DFT results

Formula & Symmetry & System & Functional & Remark & Result & measured \\
\hline
TiMo₂Te₆ & R3̄ & - & PBEsol+SOC & - & DOS near EF (about ±0.4 eV) 0.590 states/eV per atom & - \\
FeB-type HfSi & Pnma & shear strain of +3.38% between the [010] and [100] directions & HSE12s & - & DOS near EF (about ±0.2 eV) 0.181 states/eV per atom; strain energy per atom 9.717 meV atom⁻¹; τ 5.406 GPa & - \\
CoBa2I6 & C2/m & - & r²SCAN+rVV10 & - & V/N 38.2 A^3/atom & - \\
NiC₂N₂SeS & Cm & - & PBEsol+SOC & - & magnetic moment per atom 0.28 μ_B/atom & - \\
AlRhTiMg & F4̄3m & - & DFT (PBEsol) & - & static k value 42.0 & - \\
W2Al & I4/mcm & - & HSE12s & without LO-TO splitting & top zone-centre optical mode 553 cm-1 & - \\
Ag₂BaSi₂ & I4/mmm & - & PBEsol+D3(BJ) & - & DOS near EF (about ±0.2 eV) 0.353 states/eV per atom & - \\
Ga₂TiMg & P4/mmm & - & MS-B86bl & - & DOS near EF (about ±0.2 eV) 0.382 states/eV per atom; mean Fermi speed 5.364 10⁵ m/s & - \\
MgFeGa & I4mm & - & r2SCAN meta-GGA & not the ground state & DOS near EF (about ±0.2 eV) 0.585 states/eV per atom; mean Fermi speed 3.770 10⁵ m/s; spin polarization near the Fermi level -49.58 %; highest spin magnetic moment among all atomic sites 2.410 Bohr magnetons & - \\
CdGeP₂ & P4̄m2 & - & r2SCAN meta-GGA & - & theoretical bandgap 0.00 eV & CdGeP2 (I-42d): band gap = 1.8 eV \\
Bi₂SrO₄ & C2/m & cell parameters taken from CaBi₂O₄ & r2SCAN meta-GGA & - & mean nearest-neighbour distance 2.202 angstrom; ⟨dNN⟩ (Sr site, 6-fold coordination) 2.448 angstrom & - \\
InSc₂LaN₄ & I4/mmm & - & r2SCAN meta-GGA & - & density ρ 6.022 g/cm^3; mean nearest-neighbour distance 2.309 angstrom; a-axis length 4.856 angstrom; unit cell dimension c 9.345 angstrom; ⟨dNN⟩ (La site, 6-fold coordination) 2.432 angstrom & - \\